Computed values

formula  system  theory  remark  result
silicon vacancy near the interface between SiO$_{2}$ and Si$_{0.75}$Ge$_{0.25}$(110) strained to the Si lattice  8.7 Å into the Si0.75Ge0.25 from interface 1, at a site bonded to 4 Si  HSE06  one site in one model  net magnetic moment (spin only) in charge state -1 1 μ_B; nearest Si–Si spacing across the vacancy for q = -1 2.72 Å; largest local magnetic moment by Hirshfeld analysis, on Si, charge state -1 0.24 μ_B
free-standing graphene sheet with one F atom on it and a V$_{6}$ pore (one missing hexagon) whose 6 edge atoms are replaced by N  where it lands  HSE06-D3(BJ) on r2SCAN+rVV10 geometries  -  total spin moment M$_{s}$ 1 μ_B